First-principles data

ErMg(100) [Pm-3m] deposited on HgIn(01-12) [R-3m] by r2SCAN+rVV10 -> interfacial work of separation 2.52 J m⁻², closest atomic contact across the interface 3.01 Å, contact potential difference -0.869 eV
Al3Sc(111)/V-terminated 211 MAX-structured V2AlC(0001) stack by r2SCAN+rVV10 -> interfacial work of separation 3.96 J m⁻², interfacial work of adhesion (bounded above by 2γ of the metal) 3.00 J m⁻², contact angle (CA) 0 °, interfacial separation 2.25 Å
LiH(100) [Fm-3m] deposited on Ba2ZrO4(001) [I4/mmm] by r2SCAN+rVV10 -> interfacial work of separation 0.619 J m⁻², closest atomic contact across the interface 1.95 Å, interface dipole (ID) 1.70 eV
RuAl(110)/ZrO2(−111) (baddeleyite type) stack by r2SCAN+rVV10 (remark: this method failed a lab check: a work of adhesion's change between two substrates) -> interfacial work of separation 1.53 J m⁻², interfacial work of adhesion (bounded above by 2γ of the metal) 1.53 J m⁻², contact angle (CA) 116 °
AlGa3N4(010) [Cm] [wurtzite (11-20)] deposited on AlInP2(100) [P-4m2] [zincblende (110)] by r2SCAN+rVV10 -> interfacial work of separation 1.55 J m⁻², closest atomic contact across the interface 1.79 Å, interface dipole (ID) -0.710 eV
MnIr(112) [P4/mmm] deposited on W(110) [Im-3m] by r2SCAN+rVV10 -> interfacial work of separation 4.74 J m⁻², closest atomic contact across the interface 2.43 Å, contact potential difference -0.691 eV
TiN(100) [Fm-3m] deposited on CuAl2(101) [I4/mcm] by r2SCAN+rVV10 -> interfacial work of separation 1.27 J m⁻², closest atomic contact across the interface 1.96 Å, contact potential difference -1.85 eV
FePt(101) [P4/mmm] deposited on HfMo2(111) [Fd-3m] by r2SCAN+rVV10 -> interfacial work of separation 4.80 J m⁻², closest atomic contact across the interface 2.45 Å, contact potential difference 1.11 eV
HfO2(100) [P4_2/nmc] deposited on ZnO(11-20) [P6_3mc], coincidence cell 2 by r2SCAN+rVV10 -> interfacial work of separation 1.72 J m⁻², closest atomic contact across the interface 1.96 Å, interface dipole (ID) -0.639 eV
HfO2(100) [P4_2/nmc] deposited on TiO2(112) [I4_1/amd] by r2SCAN+rVV10 -> interfacial work of separation 1.30 J m⁻², closest atomic contact across the interface 1.72 Å, interface dipole (ID) -0.904 eV
La2SiO5(010) [P2_1/c] deposited on RbDyS2(10-14) [R-3m] by r2SCAN+rVV10 -> interfacial work of separation 0.790 J m⁻², closest atomic contact across the interface 2.17 Å, interface dipole (ID) 0.101 eV
Pt(100) [Fm-3m] deposited on MgPd(100) [Pm-3m], coincidence cell 2 by r2SCAN+rVV10 -> interfacial work of separation 3.95 J m⁻², closest atomic contact across the interface 2.54 Å, contact potential difference 2.67 eV
Na(100) [Im-3m] deposited on KNdTe2(10-14) [R-3m] by r2SCAN+rVV10 (remark: this method failed a lab check: work of separation) -> interfacial work of separation 0.340 J m⁻²
WSi2(001) [I4/mmm] deposited on Ca3AsN(001) [Pnma], coincidence cell 2 by r2SCAN+rVV10 (remark: this method failed a lab check: work of separation) -> interfacial work of separation 1.17 J m⁻²
Cu2CdSnTe4(001) [I-42m] deposited on Ba4Ta2O9(10-12) [P6_3/m] by r2SCAN+rVV10 -> interfacial work of separation 0.539 J m⁻², closest atomic contact across the interface 1.91 Å, interface dipole (ID) 1.59 eV
NiAl(110) [Pm-3m] deposited on MgMoN2(0001) [P6_3/mmc], coincidence cell 2 by r2SCAN+rVV10 (remark: this method failed a lab check: work of separation) -> interfacial work of separation 1.82 J m⁻²
Sb(0001) [R-3m] deposited on BaSiO3(001) [P2_12_12_1] by r2SCAN+rVV10 (remark: this method failed a lab check: work of separation) -> interfacial work of separation 0.272 J m⁻²
Pd3Te2(010) [Cmcm] deposited on NiS(11-20) [R3m] by r2SCAN+rVV10 -> interfacial work of separation 1.21 J m⁻², closest atomic contact across the interface 2.33 Å
AlInP2(100) [P-4m2] [zincblende (110)] deposited on Ga2O3(100) [C2/m] by r2SCAN+rVV10 -> interfacial work of separation 0.923 J m⁻², closest atomic contact across the interface 1.82 Å, interface dipole (ID) 0.622 eV
Fm-3m Mg2Sn(111) on Pm-3m BaSnO3(110) by r2SCAN+rVV10 -> interfacial work of separation 1.44 J m⁻², closest atomic contact across the interface 1.88 Å, interface dipole (ID) -1.57 eV
CdSe(110) [F-43m] deposited on SrBi2O4(100) [C2/m], coincidence cell 2 by r2SCAN+rVV10 -> interfacial work of separation 0.290 J m⁻², closest atomic contact across the interface 2.26 Å, interface dipole (ID) 1.18 eV
InTe(100) [Fm-3m] deposited on YAg(111) [Pm-3m], coincidence cell 3 by r2SCAN+rVV10 -> interfacial work of separation 2.25 J m⁻², closest atomic contact across the interface 2.98 Å, contact potential difference 1.77 eV
F-43m ZnS(110) on Fm-3m AgCl(110), fit 3 by r2SCAN+rVV10 -> interfacial work of separation 1.05 J m⁻², closest atomic contact across the interface 2.38 Å, interface dipole (ID) -0.111 eV
Sb2S3(101) [Pnma] deposited on Cu2GeS3(010) [Cc] by r2SCAN+rVV10 -> interfacial work of separation 0.318 J m⁻², closest atomic contact across the interface 2.32 Å, interface dipole (ID) -0.602 eV